First-principles data

- a-HfO2 (6.7 OH/nm²), surface Hf atom (bonded to 6 O, and to O of the adsorbate; 3.1 Å below the adsorbate-free surface's top heavy atom) beside the adsorbed product of the step O-H* + AlMe2(OiPr) → O-AlMe(OiPr)* + CH4, θ = 0.84 nm⁻²: PBEsol ΔSCF on r2SCAN+rVV10 geometries (remark: its lab check passed, but had no case like this; one small patch, and a learned potential made the glass; its calibration, in a metal, may not carry over; the product may have lower forms; less sure for a transition metal in a compound) E_B(Hf 4f7/2) (adsorbate-free surface E_vac = 0, calibrated to one experimental line) 20.70 eV
- Ta solute at the Σ9 (221)[1-10] STGB in fcc Rh, taking the place of rhodium atoms, 2.31 solute atoms per square nanometre: r2SCAN + Landauer transport (remark: this method missed its lab check on pure metals' clean boundaries; may not be converged) additional specific resistance due to the solute 0.113 fΩ m², Sharvin-corrected specific resistance 0.517 fΩ m², mean electron reflection probability 53.9 %, ballistic Landauer conductance per unit area 1.042 ×10¹⁵ S/m²